Simulation summary

Q: What does DFT (PBEsol) give for FeCo3PtNi3 (P-4m2) (+1.6% uniaxial strain along [001])?
A: The lattice constant a is 3.552 Å, the lattice constant c is 7.086 Å, the density is 11.21 g/cm³, the mean distance to the nearest neighbour is 2.478 Å, the shortest distance from Pt to its first shell of neighbours is 2.512 Å and the longest distance from Pt to its first shell of neighbours is 2.553 Å.

Q: What does PBE+U give for Na2NiV3O10 (Pm)?
A: The lattice constant a is 5.232 Å, the lattice constant b is 3.621 Å, the lattice constant c is 11.60 Å and the β of the conventional cell is 90.10 °.

Q: What does DFT (PBEsol) give for PtCo3Si4 (No. 146)?
A: The lattice constant a is 6.363 Å, the lattice constant c is 7.904 Å, the density is 8.703 g/cm³, the mean distance to the nearest neighbour is 2.350 Å, the shortest distance from Pt to its first shell of neighbours is 2.418 Å and the longest distance from Pt to its first shell of neighbours is 2.784 Å.

Q: What does DFT (PBEsol) give for PbHgLa2Si2 (No. 44)?
A: The lattice constant a is 4.378 Å, the lattice constant b is 4.566 Å, the lattice constant c is 15.15 Å, the density is 8.133 g/cm³, the mean distance to the nearest neighbour is 2.793 Å and the shortest distance from Si to its first shell of neighbours is 2.475 Å.

Q: What does r2SCAN meta-GGA give for W2Si3Ge (Amm2) (+2.4% biaxial strain in the (001) plane)?
A: The lattice constant a is 4.695 Å, the lattice constant b is 4.695 Å, the lattice constant c is 7.835 Å, the density is 10.09 g/cm³, the mean distance to the nearest neighbour is 2.585 Å and the shortest distance from Si to its first shell of neighbours is 2.550 Å.

Q: What does DFT (PBEsol) give for Al3AsSb2 (No. 156)?
A: The lattice constant a is 4.248 Å, the lattice constant c is 10.42 Å, the density is 4.073 g/cm³, the mean distance to the nearest neighbour is 2.564 Å, the shortest distance from As to its first shell of neighbours is 2.468 Å and the longest distance from As to its first shell of neighbours is 2.555 Å.

Task: estimate the DFT (PBE) result for TiYAl2O6 (P-3m1).
Answer: lattice constant a 3.311 Å, lattice constant c 11.65 Å, density 4.306 g/cm³ and mean distance to the nearest neighbour 1.935 Å

Q: What does DFT (PBEsol) give for TlPbCl2Br (Pmma)?
A: The lattice constant a is 14.70 Å, the lattice constant b is 4.111 Å, the lattice constant c is 5.873 Å, the density is 5.263 g/cm³, the mean distance to the nearest neighbour is 2.942 Å and the shortest distance from Cl to its first shell of neighbours is 2.882 Å.

Task: estimate the DFT (PBE) result for Fe7Co (C2/m) (+3% uniaxial strain along [001]).
Answer: lattice constant a 4.901 Å, lattice constant b 15.96 Å, lattice constant c 2.536 Å, density 8.022 g/cm³, mean distance to the nearest neighbour 2.446 Å and shortest distance from Co to its first shell of neighbours 2.446 Å

Q: What does DFT (PBEsol) give for zinc germanium nitride (ZnGeN2) (No. 156) (+2.25% biaxial strain in the (0001) plane)?
A: The lattice constant a is 3.243 Å, the lattice constant c is 5.232 Å, the density is 5.783 g/cm³, the mean distance to the nearest neighbour is 1.891 Å, the longest distance from N to its first shell of neighbours is 2.081 Å and the strain normal to the (0001) plane is -1.070 %.

Task: estimate the PBE+D3(BJ) result for InGaSe2 (P63mc) (-0.5% biaxial strain in the (0001) plane).
Answer: lattice constant a 3.870 Å, lattice constant c 16.43 Å, density 5.337 g/cm³, mean distance to the nearest neighbour 2.565 Å, shortest distance from Ga to its first shell of neighbours 2.511 Å and longest distance from Ga to its first shell of neighbours 2.615 Å

Task: estimate the DFT (PBE) result for Al2GaScN4 (No. 8) (+2.4% biaxial strain in the (010) plane).
Answer: lattice constant a 12.14 Å, lattice constant b 3.197 Å, lattice constant c 5.754 Å, density 3.793 g/cm³, mean distance to the nearest neighbour 1.957 Å and shortest distance from Ga to its first shell of neighbours 1.970 Å